Simulation summary

| formula | space group | case | functional | result |
|---|---|---|---|---|
| Ru2GeSi | P4/mmm | - | PET-OMat-S (machine-learned potential) | isotropic shear modulus μ (Hill approximation) 95.28 GPa; Hill-averaged Young's modulus 250.7 GPa; elastic stiffness c11 439.7 GPa; elastic stiffness c12 117.4 GPa; elastic stiffness c13 126.1 GPa; elastic stiffness c33 418.5 GPa |
| Sn3S5Se | P3m1 | - | PET-OMat-S+D3(BJ) (machine-learned potential) | isotropic shear modulus μ (Hill approximation) 18.77 GPa; Hill-averaged Young's modulus 48.16 GPa; elastic stiffness c11 124.6 GPa; elastic stiffness c12 37.87 GPa; elastic stiffness c13 18.69 GPa; elastic stiffness c33 27.72 GPa |
| B2AlN3 | I-4m2 | - | PBE | isotropic shear modulus μ (Hill approximation) 221.4 GPa; Hill-averaged Young's modulus 529.9 GPa; elastic stiffness c11 651.5 GPa; elastic stiffness c12 39.11 GPa; elastic stiffness c13 163.2 GPa |
| germanium(II) selenide | Pnma | on the lattice of GeS | rVV10 | isotropic shear modulus μ (Hill approximation) 27.08 GPa; Hill-averaged Young's modulus 69.45 GPa; Voigt-Reuss-Hill Poisson ratio ν_VRH 0.282 |
| BaSrZrSnO6 | P4/nmm | - | rigid-ion Morse (force field) | isotropic shear modulus μ (Hill approximation) 94.72 GPa; Hill-averaged Young's modulus 238.7 GPa; largest normal-mode wavenumber at the simulation cell's Brillouin-zone center 907.9 1/cm; energy relative to the F-43m ordering -2.284 meV/atom; Voigt-Reuss-Hill Poisson ratio ν_VRH 0.260; longitudinal wave velocity of the polycrystalline aggregate 6.847 km/s |
| NaLiSe | P4/nmm | - | LDA | isotropic shear modulus μ (Hill approximation) 20.52 GPa; Hill-averaged Young's modulus 50.75 GPa; elastic stiffness c11 56.51 GPa; elastic stiffness c12 19.73 GPa; elastic stiffness c13 18.78 GPa |
| Li2FeO3 | Cmc2_1 | - | PET-OMat-S (machine-learned potential) | isotropic shear modulus μ (Hill approximation) 22.08 GPa; Hill-averaged Young's modulus 59.48 GPa; Voigt-Reuss-Hill Poisson ratio ν_VRH 0.347; longitudinal wave velocity of the polycrystalline aggregate 5.674 km/s; polycrystalline transverse sound velocity 2.748 km/s; Debye temperature ΘD from the average sound velocity 411.7 K |
| Cd4HgSe5 | P6_3mc | - | MACE-MPA-0+D3(BJ) (machine-learned potential) | isotropic shear modulus μ (Hill approximation) 11.21 GPa; Hill-averaged Young's modulus 31.00 GPa; relative energy taking the P3m1 atomic ordering with 20% unlike-species pairs as zero 0.075 meV/atom; Voigt-Reuss-Hill Poisson ratio ν_VRH 0.383; longitudinal wave velocity of the polycrystalline aggregate 3.145 km/s; polycrystalline transverse sound velocity 1.371 km/s |
| W3GeSi5 | Cm | - | PET-MAD-S 1.6 (machine-learned potential) | isotropic shear modulus μ (Hill approximation) 167.6 GPa; Hill-averaged Young's modulus 391.7 GPa; Voigt-Reuss-Hill Poisson ratio ν_VRH 0.168; longitudinal wave velocity of the polycrystalline aggregate 6.370 km/s; polycrystalline transverse sound velocity 4.022 km/s; Debye temperature ΘD from the average sound velocity 551.8 K |
| In2PSb | P3m1 | - | PET-MAD-S 1.6 (machine-learned potential) | isotropic shear modulus μ (Hill approximation) 23.44 GPa; Hill-averaged Young's modulus 61.04 GPa; elastic stiffness c11 82.81 GPa; elastic stiffness c12 36.22 GPa; elastic stiffness c13 30.45 GPa; elastic stiffness c33 104.5 GPa |
| GePbCSn | P3m1 | - | MACE-MPA-0 (machine-learned potential) | isotropic shear modulus μ (Hill approximation) 12.97 GPa; Hill-averaged Young's modulus 36.36 GPa; elastic stiffness c11 96.01 GPa; elastic stiffness c12 54.35 GPa; elastic stiffness c13 44.48 GPa; elastic stiffness c33 79.48 GPa |
| Cd2SeTe | P3m1 | - | PET-OMat-S (machine-learned potential) | isotropic shear modulus μ (Hill approximation) 13.71 GPa; Hill-averaged Young's modulus 36.78 GPa; elastic stiffness c11 58.18 GPa; elastic stiffness c12 31.64 GPa; elastic stiffness c13 25.69 GPa; elastic stiffness c33 65.39 GPa |